{"compound": "Σ3(112) Ir GB with S inserted in cavity 1", "method": "PET-MAD (a learned potential)", "segregation energy per defect [eV]": -0.63, "interfacial energy of the grain boundary [J m-2]": 0.287, "excess volume per unit area [angstrom]": 0.763}
{"compound": "O on Ti(0001)", "method": "r2SCAN (our DFT code, free layers: 2, k points: 12, layers: 4, vacuum ang: 20)", "E_ads(O) at 1/4 ML [eV]": -6.39, "Φ(1/4 ML) − Φ(clean) [eV]": -0.28}
{"compound": "Σ = 11 (113) boundary in iridium", "method": "r2SCAN (our DFT code, on a learned potential's structure)", "specific grain boundary resistance [fΩ m²]": 0.2881}
{"compound": "the insertion of BCl into H3C-SiF3", "method": "ωB97M-V (PySCF)", "insertion barrier relative to separated reactants [kJ mol⁻¹]": 85.64, "ΔE_r [kJ mol⁻¹]": -224.84, "ΔE_ST of the inserting species [kJ mol⁻¹]": 253.31}